1. (101̄0) ZrTiSn surface in No. 189, slab thickness = 19.3 Å: DFT (LDA) calculated bandgap 0.00 eV
2. (001) Ta₂TiO₆ surface in No. 136, slab thickness = 13.3 Å: DFT (r2SCAN) magnetic moment per atom 0.07 μB/atom
3. AgPd₅InSb in No. 107: DFT (PBEsol) calculated bandgap 0.00 eV
4. Si₄C in No. 141: DFT (r2SCAN) atomic volume 15.8 Å3/atom
5. CaMgFe₆O₁₀ in No. 38: DFT (r2SCAN) (remark: doubtful: the cell and its end members may not have kept one structure) mixing energy relative to CaFe₃O₅ and MgFe₃O₅ in the Cmcm structure 7.346 meV atom⁻¹
6. RhAsP in P21/c, (010) surface, 11.8 Å film: SCAN+rVV10 E_vac − E_VBM 5.09 eV
7. Hf₅Ru₃ in No. 123: DFT (r2SCAN) lattice parameter a 3.242 Å, c 13.69 Å
8. ordered ScAs₀.₅Sb₀.₅ in No. 194, tin dopant on an antimony site (Sn_Sb), site fraction 1/8: r2SCAN+D3(BJ)+SOC (remark: doubtful: it includes the strain energy of another functional's geometry) substitutional energy 1.35 eV
9. ZrNbCo4 in F-43m, neutral Nb vacancy, 24-atom cell, from the pure elements: DFT (PBEsol) ΔEf 1.61 eV
10. Hf2TiC2 in C2/m, (100) surface, 9.5 Å film: vdW-DF3-opt1 mean density of states in a window of roughly ±0.2 eV centred on EF 0.644 states/eV per atom
11. Sn₅Te₇ in No. 164: DFT (LDA) mean density of states in a window of roughly ±0.4 eV centred on EF 0.498 states/eV per atom
12. Ba₂Ag₂Cu₂Se₃S in No. 8: r2SCAN+SOC atomic volume 23.9 Å3/atom
13. Sc₃RhNi₂Sn₃, film, in (101̄0) orientation,, ca. 13 Å thick, in the ordered crystal's own setting, outermost Sc sites occupied by Ti: hybrid DFT (HSE06) (remark: doubtful) work function φ 4.07 eV
14. In₄La₂PtLi in No. 6: hybrid DFT (HSE06) calculated bandgap 0.00 eV
15. HfPdGe in No. 157, antimony dopant on a germanium site (Sb_Ge) (next to 6 Hf and 3 Pd), site fraction 1/9: DFT (r2SCAN) lattice parameter a 6.772 Å, c 3.881 Å, average distance from the dopant site to its 9 nearest neighbors 2.816 Å, change in cell volume per atom 1.663 %
16. (110) Nb₂Co₃Cu surface in No. 40, slab thickness = 8.5 Å: hybrid DFT (HSE06) calculated bandgap 0.00 eV